Computed values

r2SCAN+rVV10 predicts that NiPdPt2S8 (space group P-1, triclinic) has a ΔH_f of -0.44 eV/atom.

PET-OMAD-S (machine-learned potential) predicts that Hf2SiGe3 (space group C2) has a ΔH_f of -0.55 eV/atom.